- Pd<sub>8</sub>CuTe<sub>2</sub> in Immm: r2SCAN states at the Fermi level 0.38 per eV per atom
- Ge<sub>5</sub>AsTe<sub>4</sub> in I4/mmm: r2SCAN+rVV10 resistivity times mean free path along worst axis 62.2 ×10⁻¹⁶ Ω m²
- Ti<sub>4</sub>IrS<sub>8</sub> in C2/m: r2SCAN interband ε2 (3 eV) 8.9, interband ε2 (5 eV) 8.7
- Rh<sub>2</sub>IrGa<sub>3</sub> in P4/mmm: r2SCAN calculated band gap with spin-orbit coupling 0.00 eV
- Ag<sub>3</sub>ReI<sub>2</sub>Cl<sub>6</sub> in C2/m: HSE06 calculated gap of one spin 2.04 eV
- NiRu4Ir4 in I4/mmm: r2SCAN states at the Fermi level per eV per atom of its element (Ni 3d) 0.59, states at the Fermi level per eV per atom of its element (Ru 4d) 0.93, states at the Fermi level per eV per atom of its element (Ir 5d) 0.69
- Ti6Au2ON in Fm-3m: r2SCAN magnetic moment 0.29 μB per atom
- Ta<sub>4</sub>CuP in P4/mcc: r2SCAN states at Fermi level with spin-orbit coupling 0.73 per eV per atom, cohesive energy with spin-orbit coupling 6.61 eV/atom
- LaAc<sub>5</sub>P<sub>6</sub> in C2/m: r2SCAN+rVV10 formation energy -1.75 eV per atom
- CsLiCeBr<sub>6</sub> in P-31c: r2SCAN+rVV10 nearest neighbours (Li–Br) 2.74 Å, nearest neighbours (Ce–Br) 2.78 Å, nearest neighbours (Cs–Br) 3.56 Å
- Ba<sub>3</sub>Ag<sub>9</sub>In<sub>2</sub> in Immm: r2SCAN interband ε2 (0.5 eV) 87, interband ε2 (0.75 eV) 57, interband ε2 (1 eV) 38, interband ε2 (1.25 eV) 25, interband ε2 (1.5 eV) 21, interband ε2 (2 eV) 13
- NbCr<sub>2</sub>Si<sub>6</sub> in C222: r2SCAN resistivity times mean free path along worst axis 270 ×10⁻¹⁶ Ω m²
- CsKMg<sub>2</sub>P<sub>2</sub> in P4mm: HSE06 calculated least direct gap 2.35 eV, calculated band gap with spin-orbit coupling 2.23 eV
- Ti<sub>3</sub>Nb<sub>2</sub>MoB<sub>4</sub> in Amm2: r2SCAN formation energy -0.70 eV per atom
- Li2PaPuCl8 in P-1: r2SCAN+U plasma frequency 0.45 eV, rms Fermi velocity 0.99 ×10⁵ m/s, resistivity times mean free path 275 ×10⁻¹⁶ Ω m², lowest plasma frequency 0.03 eV, highest plasma frequency 0.77 eV, resistivity times mean free path along best axis 93.1 ×10⁻¹⁶ Ω m²
- Y<sub>3</sub>Pt<sub>2</sub>Zn<sub>3</sub> in P-62m: r2SCAN mean Bader charge (Y) 1.69 e, mean Bader charge (Pt) -1.85 e, mean Bader charge (Zn) -0.46 e
- C<sub>14</sub>H<sub>6</sub>S<sub>4</sub> in C2/c: r2SCAN+rVV10 mean Bader basin volume (C) 10.4 Å³, mean Bader basin volume (H) 6.8 Å³, mean Bader basin volume (S) 25.9 Å³
- Ra<sub>3</sub>RhO<sub>6</sub> in C2/m: r2SCAN magnetic moment 0.00 μB per atom
- Ni<sub>2</sub>InSbO<sub>6</sub> in R3: r2SCAN+U mean Bader basin volume (Ni) 9.0 Å³, mean Bader basin volume (In) 11.6 Å³, mean Bader basin volume (Sb) 9.3 Å³, mean Bader basin volume (O) 12.0 Å³
- ZrCrAl<sub>5</sub> in P4/mmm: r2SCAN magnetisation 0.25 T, spin polarisation at Fermi level -19 %
- Ni2Pt3O8 in C2/m: r2SCAN+U bulk over shear modulus 2.46, longitudinal sound speed 4.95 km/s, transverse sound speed 2.54 km/s, mean sound speed 2.85 km/s, Debye temperature 378 K, minimum lattice thermal conductivity 1.1 W/(m K)
- Ta<sub>5</sub>B<sub>2</sub>As in I4/mcm: r2SCAN states at Fermi level with spin-orbit coupling 0.17 per eV per atom
- La<sub>2</sub>Ag<sub>3</sub>Zn<sub>4</sub>In in P-4m2: r2SCAN reflectance (450 nm) 50 %, reflectance (550 nm) 60 %, reflectance (633 nm) 60 %, reflectance (650 nm) 60 %
- Rb<sub>4</sub>CaCd<sub>3</sub>Br<sub>12</sub> in Im-3m: r2SCAN+rVV10 shifted to the HSE06 gap refractive index at long wavelengths 1.83, electronic permittivity 3.36, refractive index at 589 nm 1.89, Abbe number 21, onset of direct absorption at 1 per μm 3.49 eV, calculated onset above band gap 0.53 eV
- YFe<sub>2</sub>B<sub>2</sub>C in I4/mmm: r2SCAN field gradient Vzz (Y) 5.02 ×10²¹ V/m², field gradient's asymmetry (Y) 0.00, field gradient Vzz (Fe) 1.51 ×10²¹ V/m², field gradient's asymmetry (Fe) 0.00, field gradient Vzz (B) -1.52 ×10²¹ V/m², field gradient's asymmetry (B) 0.00
- AcZnIO<sub>6</sub> in P312: r2SCAN formation energy -1.70 eV per atom
- CaBi<sub>3</sub>Ru<sub>4</sub>O<sub>14</sub> in C2, Ru-99 Mossbauer data: r2SCAN mean isomer shift against Ru metal -0.23 mm/s
- Ba<sub>3</sub>PbTa<sub>2</sub>O<sub>9</sub> in P-3m1: r2SCAN electron mass (in the ab plane) 3.5 m_e, electron mass (along c) 4.6 m_e
- La2Ni2GeSi in P-6m2: r2SCAN electrons per atom (filled shells, La 5d) 2.1, band centre from the Fermi level (filled shells, La 5d) -2.23 eV, electrons per atom (filled shells, La 4f) 0.2, band centre from the Fermi level (filled shells, La 4f) -1.41 eV, electrons per atom (filled shells, Ni 3d) 8.9, band centre from the Fermi level (filled shells, Ni 3d) -1.75 eV
- AgPbScF6 in P-31c: HSE06 calculated band gap 5.13 eV
- Ba<sub>2</sub>YFeO<sub>5</sub> in Cmc2<sub>1</sub>: r2SCAN+U electron mass (along c) 12 m_e, electron mass (along a) 34 m_e
- NaLiZnH4 in Cmcm: HSE06 calculated least direct gap 4.70 eV, calculated band gap with spin-orbit coupling 4.70 eV